DFT results

crystal & space group & system & theory & result & expt. \\
\hline
Li$_4$InVO$_6$ (lithium indium vanadium oxide) & Cm & - & DFT-PBEsol & lattice constant a 5.607 Å; lattice constant b 9.949 Å; lattice constant c 4.973 Å; density 3.466 g/cm³; mean distance to the nearest neighbour 1.812 Å; β of the conventional cell 90.39 ° & - \\
PdNiZn2 & Pmmm & Fe substituting for Pd, 1 in 8 & DFT-PBE & lattice constant a 2.823 Å; lattice constant b 3.309 Å; lattice constant c 5.650 Å; mean distance from the doped site to its 12 nearest neighbours 2.675 Å; change in volume per atom -0.629 % & - \\
potassium chloroaurate & P21/c & substitutional Zn impurity at the Au site (ZnAu) (site 2 of 2), 1 in 4 & DFT-PBE & lattice constant a 8.942 Å; lattice constant b 6.633 Å; lattice constant c 12.41 Å; mean distance from the doped site to its 4 nearest neighbours 2.302 Å; change in volume per atom -1.911 % & - \\
W$_2$NbS$_4$Se$_2$ & Cm & - & PBE+D3(BJ) & lattice constant a 12.16 Å; lattice constant b 3.254 Å; lattice constant c 9.667 Å; density 7.492 g/cm³; mean distance to the nearest neighbour 2.441 Å; β of the conventional cell 120.1 ° & - \\
LiBSiO$_4$ & I$\bar{4}$ & - & DFT (r2SCAN) & lattice constant a 4.391 Å; lattice constant c 6.829 Å & a = 4.399, c = 6.837 Å \\
TiNbSi$_4$ (titanium niobium silicide) & Pmma & - & DFT-PBEsol & lattice constant a 3.567 Å; lattice constant b 3.519 Å; lattice constant c 13.66 Å & - \\
HfSSe & Cm & - & PBE+D3(BJ) & lattice constant a 13.51 Å; lattice constant b 3.660 Å; lattice constant c 8.693 Å; β of the conventional cell 105.4 ° & - \\
WReO$_6$ (tungsten rhenium oxide) & P4/mmm & - & DFT-PBE & lattice constant a 3.812 Å; lattice constant c 7.631 Å & - \\
InGa$_3$N$_4$ (indium gallium nitride) & P3m1 & cadmium substituting for gallium (Cd$_{Ga}$) (site 1 of 3), 1 out of 12 & DFT-PBEsol & lattice constant a 3.283 Å; lattice constant c 10.82 Å; mean distance from the doped site to its 4 nearest neighbours 2.170 Å; change in volume per atom 2.160 % & - \\
ScInN$_2$ (scandium indium nitride) & R$\bar{3}$m & titanium substituting for scandium (Ti$_{Sc}$), 1 out of 7 & DFT-PBEsol & lattice constant a 3.232 Å; lattice constant c 15.62 Å; mean distance from the doped site to its 6 nearest neighbours 2.172 Å; change in volume per atom -0.888 % & - \\
Al4P3Sb & P1 & Si substituting for P (site 2 of 3), 1 in 12 & DFT (r2SCAN) & lattice constant a 3.975 Å; lattice constant b 6.983 Å; lattice constant c 6.918 Å; mean distance from the doped site to its 4 nearest neighbours 2.413 Å; change in volume per atom 0.612 % & - \\
Mo$_2$CSi & P$\bar{6}$m2 & - & DFT-PBEsol & lattice constant a 2.953 Å; lattice constant c 6.509 Å; density 7.839 g/cm³; mean distance to the nearest neighbour 2.280 Å; mean distance from Mo to its 3 nearest neighbours 2.196 Å & - \\
B2 FeCo & - & gallium substituting for iron (Ga$_{Fe}$), 1 out of 16 & DFT-PBEsol & lattice constant a 2.804 Å; mean distance from the doped site to its 8 nearest neighbours 2.457 Å; change in volume per atom 0.296 % & - \\
Pt$_3$SnS$_4$Se$_4$ & P2/m & chlorine substituting for sulfur (Cl$_{S}$) (site 2 of 2), doped with 25% chlorine & rVV10 & lattice constant a 6.478 Å; lattice constant b 3.803 Å; lattice constant c 10.95 Å; mean distance from the doped site to its 3 nearest neighbours 2.724 Å; change in volume per atom 3.346 % & - \\
fluoroperovskite CaCsF$_3$ & - & - & DFT-PBE & lattice constant a 4.584 Å; density 3.965 g/cm³; mean distance to the nearest neighbour 2.482 Å; mean distance from Ca to its 6 nearest neighbours 2.292 Å & a = 4.522 Å (perovskite, cubic or pseudocubic cell) \\
NbW$_2$Mo$_3$C$_6$ (niobium tungsten molybdenum carbide) & P3m1 & boron substituting for carbon (B$_{C}$) (site 2 of 6), doped with 5.56% boron & DFT (r2SCAN) & lattice constant a 2.939 Å; lattice constant c 17.08 Å; mean distance from the doped site to its 6 nearest neighbours 2.247 Å; change in volume per atom 0.514 % & - \\
Ge$_2$SSe & R3m & copper substituting for germanium (Cu$_{Ge}$) (site 1 of 2), doped with 12.5% copper & DFT (LDA) & lattice constant a 3.730 Å; lattice constant c 19.61 Å; mean distance from the doped site to its 6 nearest neighbours 2.746 Å; change in volume per atom -2.052 % & - \\
Hf$_3$NbN$_4$ (hafnium niobium nitride) & Pm$\bar{3}$m & - & DFT (r2SCAN) & lattice constant a 4.488 Å & - \\
Li3N & P6/mmm & - & DFT-PBEsol & lattice constant a 3.608 Å; lattice constant c 3.846 Å & a = 3.648, c = 3.875 Å (α) \\
In$_2$Ga$_2$AlSb$_5$ (indium gallium aluminum antimonide) & R3m & germanium substituting for aluminum (Ge$_{Al}$), 1 out of 4 & DFT (r2SCAN) & lattice constant a 4.486 Å; lattice constant c 54.57 Å; mean distance from the doped site to its 4 nearest neighbours 2.744 Å; change in volume per atom 0.551 % & - \\
Al6As5Sb & P3m1 & Ge substituting for As (site 2 of 5), 5% Ge & DFT-PBE & lattice constant a 4.101 Å; lattice constant c 20.26 Å; mean distance from the doped site to its 4 nearest neighbours 2.451 Å; change in volume per atom -0.034 % & - \\
TiO$_2$ (titanium oxide) & Pnma & - & DFT-PBEsol & lattice constant a 5.907 Å; lattice constant b 3.718 Å; lattice constant c 9.009 Å & - \\
stannite ZnCu$_2$GeTe$_4$ & - & nickel substituting for copper (Ni$_{Cu}$), 1 out of 8 & DFT (r2SCAN) & lattice constant a 6.000 Å; lattice constant c 12.02 Å; mean distance from the doped site to its 4 nearest neighbours 2.471 Å; change in volume per atom -0.656 % & - \\
Mo$_4$Se$_5$S$_3$ & P1 & - & r²SCAN+D3(BJ) & lattice constant a 3.251 Å; lattice constant b 5.623 Å; lattice constant c 13.19 Å & - \\
AlSb (aluminum antimonide) & Cmc2$_1$ & biaxially strained by +0.5% in the (11$\bar{2}$0) plane & DFT-PBEsol & lattice constant a 4.334 Å; lattice constant b 7.570 Å; lattice constant c 7.196 Å & - \\
TiSiC$_2$ & P6$_3$mc & antimony substituting for titanium (Sb$_{Ti}$), doped with 25% antimony & DFT-PBEsol & lattice constant a 3.226 Å; lattice constant c 10.62 Å; change in volume per atom 3.590 % & - \\
Pt$_5$ZnP (platinum zinc phosphide) & P4/mmm & selenium substituting for phosphorus (Se$_{P}$), 1 out of 4 & DFT-PBE & lattice constant a 3.942 Å; lattice constant c 7.017 Å; mean distance from the doped site to its 8 nearest neighbours 2.532 Å; change in volume per atom 1.543 % & - \\
W$_3$MoSe$_8$ (tungsten molybdenum selenide) & Pmm2 & - & rev-vdW-DF2 & lattice constant a 3.302 Å; lattice constant b 13.08 Å; lattice constant c 5.720 Å & - \\
CdHgZn$_2$Se$_4$ (cadmium mercury zinc selenide) & P3m1 & - & DFT-PBEsol & lattice constant a 4.135 Å; lattice constant c 13.73 Å & - \\
Pb3SnS4 & P4/mmm & I substituting for S (next to 6 Pb), 6.25% I & DFT-PBE & lattice constant a 4.263 Å; lattice constant c 12.04 Å; mean distance from the doped site to its 6 nearest neighbours 3.230 Å; change in volume per atom 2.803 % & - \\
Al$_4$InAs$_4$Sb & Imm2 & gallium substituting for aluminum (Ga$_{Al}$) (site 2 of 4), 1 out of 12 & DFT (LDA) & lattice constant a 4.112 Å; lattice constant b 4.112 Å; lattice constant c 29.07 Å; mean distance from the doped site to its 4 nearest neighbours 2.528 Å; change in volume per atom -0.144 % & - \\
Ga$_4$N$_3$P & P3m1 & tin substituting for phosphorus (Sn$_{P}$), 1 out of 4 & DFT-PBE & lattice constant a 3.341 Å; lattice constant c 11.62 Å; mean distance from the doped site to its 4 nearest neighbours 2.580 Å; change in volume per atom 1.809 % & - \\